First-principles data

With DFT (r2SCAN), we obtain for beta-Al2TiO5 [Cmcm] (+2% uniaxial strain along [001], other dimensions held) an energy relative to the unstrained cell of 3.660 meV/atom and a uniaxial stress, positive in tension of 5.562 GPa. With DFT-PBEsol, we obtain for ordered Cd0.4Hg0.2Zn0.4S [R3m] an elastic Debye temperature of 237.8 K.